Task: estimate the ωB97M-V//ωB97X-D3(BJ) result for the gas-phase dissociative ionization e⁻ + HiPr-fmd → (CH3)2CHNHCHNC(CH3)2⁺ + H + 2 e⁻ (parent molecule: N,N'-diisopropylformamidine).
Answer: thermochemical threshold Eth(0 K) 8.80 eV